DFT results

Within HSE, Ga substituting for Si in BeHfSi (space group P63/mmc) (1 in 24) is found to have a calculated gap between filled and empty levels of 0.000 eV.
P substituting for S in Zr3SSe4Te (space group P3m1) (1 in 4) was studied in vdW-DF2 (remark: doubtful: the average over energy may be far from the value at the Fermi level itself, and can even change the other way), where its density of states within about 0.4 eV of the Fermi level equals 0.159 states/eV per atom.
A neutral vacant Cu site in CuBa2GeSi2 (space group Fmmm) (24-atom simulation cell, with respect to the elemental phases) was studied in GGA-PBEsol, where its defect formation energy equals 1.05 eV.
Within r²SCAN, Co3Fe2Ge (10-10) (space group P-3m1) (film thickness 13.8 Å) is found to have a net moment of 1.80 μB/atom.
Within SevenNet-0 (machine-learned potential), a neutral Sb-on-Ti antisite (next to 4 In, 2 Sb and 6 Ti) in In2Ti5Sb (space group I4/mmm) (32-atom simulation cell, with respect to the elemental phases) is found to have a defect formation energy of 0.67 eV.
Within HSE, LiH2SeI (space group Pmma) is found to have a calculated widest gap near the Fermi level of 4.078 eV and a calculated gap between filled and empty levels of 4.078 eV.
Within optB86b-vdW, Au-site W in CuAu I (substitution level 1/16) is found to have a density of states within about 0.4 eV of the Fermi level of 0.374 states/eV per atom.
BiNa6K6Sb3 (space group Cm) was studied in GGA-PBEsol, where its energy of formation equals -0.41 eV/atom.
The (110) surface of Sc5MnCu4 (space group P4/mmm) (6.7 Å film) was studied in DFT-LDA (remark: doubtful: it includes the strain energy of another functional's geometry), where its surface energy equals 1.27 J/m2.
AlNbO4 (space group C2/c) was studied in r2SCAN+rVV10, where its volume equals 9.4 Å³/atom.
SnSi3As4S4 (space group P1) was studied in HSE06+D3 (remark: doubtful: the cell and its end members may not have kept one structure), where its energy of mixing from SiAsS and SnAsS in the P-1 structure equals 9.519 meV/atom.
In5GeS4 (space group I4/m) was studied in r²SCAN, where its volume equals 22.4 Å³/atom.
Within HSE, RuTaLiSi (space group F-43m) is found to have a calculated band gap of 1.14 eV.
Within r²SCAN, a (010) surface slab of Ni5Si (thickness: approx. 11 Å) is found to have a density of states within about 0.2 eV of the Fermi level of 0.827 states/eV per atom, a spin polarisation near the Fermi level of -56.20 % and a largest spin moment on one atom of 0.536 μB.
Within vdW-DF, the (100) surface of PtNi6Zn2 (space group C2/m) (3.8 Å film) is found to have a work function of 3.78 eV.
Within GGA-PBEsol, Zn substituting for Ta in rock-salt TaC (space group Fm-3m) (1 in 27) is found to have a substitution energy of 3.78 eV.